Crystal, Case, Functional, Remark, "Initial-state Cd 3d core-level shift (CLS) in binding energy vs. pristine bulk, mean over 2 atoms 4.9 Å from the defect centre [eV]", "Initial-state Cd 3d core-level shift (CLS) in binding energy vs. pristine bulk, mean over 2 atoms 5.0 Å from the defect centre [eV]", "Initial-state Te 3d core-level shift (CLS) in binding energy vs. pristine bulk, mean over 2 atoms 5.2 Å from the defect centre [eV]", "Initial-state chemical shift of the cadmium 3d binding energy for one atom 6.2 Å from the centre of the defect, referenced to the perfect lattice [eV]", "Initial-state Cd 3d core-level shift (CLS) in binding energy vs. pristine bulk, mean over 2 atoms 6.4 Å from the defect centre [eV]"
zinc-blende cadmium telluride, "F-vacancy pair (FTe–VCd), charge -1", DFT (r2SCAN), "such values missed their lab check, which had only other elements", -0.41, -0.39, -0.16, -0.43, -0.42